At the DFT-HSE06 level, La4AuBr5 (C2/m) shows a calculated band gap of 0.0 eV.
According to DFT-r2SCAN, AgCa6Pt5 (Cmmm) has a calculated band gap of 0.0 eV.
At the N12-SX level, the (100) surface of Na2CdTiO4 (I-4) (12.7 Å film) shows a calculated band gap of 3.9 eV.
According to HSEsol, a film, in (101) orientation, of Pd4Si (roughly 9 Å in thickness, outermost Pd sites occupied by Ag) has a calculated band gap of 0.0 eV.
At the DFT-r2SCAN level, the CrRh2(10-10) surface (P-62m) (slab thickness = 6.1 Å) (remark: doubtful) shows a calculated band gap of 0.0 eV.
According to DFT-PBEsol, Ba4CaTe5 (R-3m) has a calculated band gap of 1.4 eV.
According to HSEsol, the (11-20) surface of LiBaP (P63/mmc) (6.7 Å film) has a calculated band gap of 0.8 eV.
According to DFT-HSE06, the (11-20) surface of SrAl2Ge2O8 (P-3) (8.0 Å film) has a calculated band gap of 3.4 eV.
According to DFT-PBEsol, the AlNi7(100) surface (I4/mmm) (slab thickness = 8.7 Å) has a calculated band gap of 0.0 eV.
At the DFT-PBEsol level, a film, in (101) orientation, of Mg5Zr4 (film thickness ca. 8 Å, Miller indices {103} referred to the underlying tetragonal lattice) shows a calculated band gap of 0.0 eV.
At the DFT-r2SCAN level, a (100) film of AuGeTe4 (about 10 Å thick (on the ordered crystal's own axes)) shows a calculated band gap of 0.0 eV.
According to DFT-HSE06, AgBrCl3Cs2Li (Pmm2) has a calculated band gap of 3.7 eV.
At the rev-vdW-DF2 level, the (10-10) surface of Ca3PdIn3Sn2 (P-62m) (6.5 Å film) shows a calculated band gap of 0.0 eV.
At the DFT-HSE06 level, CaCu2Ge (P63/mmc) shows a calculated band gap of 0.0 eV.
At the DFT-r2SCAN level, Cl6CsMgTl (P312) shows a calculated band gap of 2.9 eV.
At the DFT-HSE06 level, Au3In2Sn (P21/m) shows a calculated band gap of 0.0 eV.
At the DFT-HSE06 level, the (010) surface of Ag2HgGeSeTe3 (Cm) (4.4 Å film) shows a calculated band gap of 2.3 eV.
At the GAM level, the GaNi4Pt4(100) surface (I4/mmm) (slab thickness = 7.8 Å) shows a calculated band gap of 0.0 eV.
At the optB88-vdW level, the Al5CuRh4(101) surface (P4/mmm) (slab thickness = 11.6 Å) shows a calculated band gap of 0.0 eV.
At the DFT-HSE06 level, the HgMgS2(010) surface (Pmc21) (slab thickness = 14.0 Å) shows a calculated band gap of 2.4 eV.
At the DFT-HSE06 level, the (110) surface of Co5Si (P4/mmm) (7.3 Å film) shows a calculated band gap of 0.0 eV.
At the DFT-HSE06 level, the (100) surface of Ag3BrI2 (Imm2) (11.3 Å film) shows a calculated band gap of 2.7 eV.
According to DFT (LDA), GeSi3TiZr (C2) has a calculated band gap of 0.0 eV.
According to MGGAC, the CaGePtSi2(100) surface (I4mm) (slab thickness = 6.4 Å) has a calculated band gap of 0.0 eV.